Calculated properties

We ran HLE17 on an atomically thin sheet of ordered GeSe0.5Te0.5 (both in-plane lattice constants changed by -1.5%) (remark: doubtful) and found that its electron affinity is 4.31 eV.
When Sr2Ca2SbBiSe in I4mm is calculated with PET-MAD-S 1.6 (machine-learned potential), the atomic volume is 35.4 A^3/atom.